Simulation summary

Task: estimate the r2SCAN result for a tin substitutional on gallium (Sn_Ga) (10-fold site) in Sr2Ga3 in Fdd2 (site fraction 1/18).
Answer: lattice parameter a 10.59 Å, lattice parameter b 15.78 Å, c lattice constant 6.358 Å, average of the 10 shortest interatomic distances from the doping site 3.223 Å and relative variation of the volume per atom 1.322 %

Task: estimate the PBEsol result for Ag6TeO8 in R-3.
Answer: lattice parameter a 8.755 Å and c lattice constant 9.133 Å

Q: What does r2SCAN give for a germanium substitutional on gallium (Ge_Ga) in SC16 gallium(III) arsenide (6.25% Ge substitution)?
A: The lattice parameter a is 6.975 Å, the average of the 4 shortest interatomic distances from the doping site is 2.547 Å and the relative variation of the volume per atom is 0.467 %.

Q: What does r2SCAN give for HfZr4Zn3 in P4/mmm?
A: The lattice parameter a is 3.281 Å and the c lattice constant is 14.55 Å.

Q: What does r2SCAN give for Ba3SSe2 in C2/c?
A: The lattice parameter a is 8.053 Å, the lattice parameter b is 13.95 Å and the c lattice constant is 8.047 Å.

Q: What does r2SCAN give for S substituting for O (site 7 of 7) in La2Zr2GeO9 in C2/m (1 in 18)?
A: The lattice parameter a is 17.93 Å, the lattice parameter b is 6.311 Å, the c lattice constant is 8.181 Å, the average of the 2 shortest interatomic distances from the doping site is 2.573 Å and the relative variation of the volume per atom is 7.351 %.

Q: What does r2SCAN give for La4Ag2O in I4/mmm?
A: The lattice parameter a is 5.028 Å and the c lattice constant is 15.27 Å.

Q: What does r2SCAN give for a nitrogen substitutional on carbon (N_C) in Ni3AuC in Pm-3m (site fraction 1/7)?
A: The lattice parameter a is 3.809 Å, the average of the 6 shortest interatomic distances from the doping site is 1.918 Å and the relative variation of the volume per atom is -0.077 %.